First-principles data

Compound & Space group & Method & Result \\
\hline
Sc$_{2}$Fe$_{3}$Ir & P6$_{3}$/mmc & r²SCAN & size of the spin moment per scandium atom with spin-orbit interaction included 0.52 Bohr magnetons; size of the spin moment per iron atom with spin-orbit interaction included 2.69 Bohr magnetons; size of the spin moment per iridium atom with spin-orbit interaction included 0.45 Bohr magnetons; total spin magnetic moment with spin-orbit coupling 6.40 μB per formula unit \\
Cu$_{4}$ZrTe$_{4}$ & I$\bar{4}$2m & r²SCAN+rVV10 & Zr-site V$_{zz}$ -1.15 ×10²¹ V/m²; EFG asymmetry (Zr) 0.00; abs(C$_{Q}$) for Zr 4.88 MHz; highest Zr NQR frequency 1.46 MHz; Te-site V$_{zz}$ -8.88 ×10²¹ V/m²; EFG asymmetry (Te) 0.30 \\
CsLiCl$_{2}$ & C2/c & r²SCAN+rVV10 & mean atoms-in-molecules (AIM) charge on Cs 0.87 e; mean atoms-in-molecules (AIM) charge on Li 0.89 e; mean atoms-in-molecules (AIM) charge on Cl -0.88 e \\
YBr$_{2}$F & Immm & r²SCAN+rVV10 & nearest-neighbour bond length d(Y–F) 2.15 Å; nearest-neighbour bond length d(Y–Br) 2.81 Å \\